Calculated properties

As₂Au₃La (space group P-1), (010) surface, 14.1 Å thick film by PBEsol => work function 4.4 eV